Formula	Case	Functional	Remark	Result
β-Si3N4(0001) with 6.0 NH2 and 6.0 NH per nm²	B atom (in B2H5; bonded to 3 H and B, and to N of the surface; one of 2 alike) of the adsorbed product of the step N-H* + B2H6 → N-B2H5* + H2, coverage 0.67 per nm²	HSE06 ΔSCF on r2SCAN+rVV10 geometries	its lab check passed, but had no case like this; the product may have lower forms	core-level B 1s binding energy (from the vacuum level of the adsorbate-free surface, calibrated to one measured line) 193.50 eV
gaseous NbMe2	name: dimethylniobium	B2GP-PLYP-D3(BJ)//ωB97X-D3(BJ)	the doublet is spin-contaminated, so the true gap may differ much	electronic energy of the doublet relative to the quartet 0.33 eV
Zr(NMe2)4 adsorbed on amorphous InGaZnO4 with 6.9 OH per nm²	coverage 0.86 per nm², intact	r2SCAN+rVV10	one small patch, and a learned potential made the glass; the surface is metastable, as it has a lower form; at best metastable, as a reacted form is lower in r2SCAN+rVV10	deformation energy of the surface 1.44 eV; deformation energy of the adsorbate 1.09 eV; interaction energy of the deformed adsorbate and surface -5.25 eV; nonlocal dispersion term of the adsorption energy -0.96 eV
unsupported 16-cation-layer (101) slab cleaved from ferroelectric o-Hf0.5Zr0.5O2 (Pca21)	polar axis c, Hf and Zr in alternate planes, bare	PBEsol on r2SCAN+rVV10 geometries	not checked against measurements; unsure, as the film's gap is nearly or fully closed in r2SCAN+rVV10; includes the effect of the field from its faces' net charge; it may have no barrier to the lower form; only metastable	excess energy per surface area (mean of both faces, relative to the crystal) 2.061 J/m²; energy relative to the bulk monoclinic (P21/c) phase 351.1 meV per cation
baddeleyite-type hafnia	V_O-V_O complex, in its lowest form at each charge	DFT-r2SCAN	the pair may not be bound; not checked against measurements	lowest principal value of the elastic dipole (positive if it expands the crystal) (charge +4, Fermi level at the valence band top) -1.5 eV; middle principal value of the elastic dipole (positive if it expands the crystal) (charge +4, Fermi level at the valence band top) 3.6 eV; highest principal value of the elastic dipole (positive if it expands the crystal) (charge +4, Fermi level at the valence band top) 21.4 eV
Cu atom at an interstitial site inside a suspended 2H-MoTe2 monolayer	-	dielectric-dependent range-separated hybrid r2SCAN	-	most stable charge with Fermi level in mid gap 0.00 e; highest stable charge 1 e; lowest stable charge -1 e
gas-phase reaction Zr(MeCp)(NEtMe)3 → Zr(MeCp)(NEtMe)2 + NEtMe	-	ωB97M(2)//PBE0-D3(BJ)	not checked against measurements	bond dissociation enthalpy at 298 K 353.4 kJ/mol
one Nb atom on free-standing monolayer 1T-PtS2 with one S vacancy in the upper face	-	HSE06+rVV10 on r2SCAN+rVV10 geometries	the same calculation in r2SCAN+rVV10 missed its lab check	energy relative to the free atom (at the transition state for passing through) -4.73 eV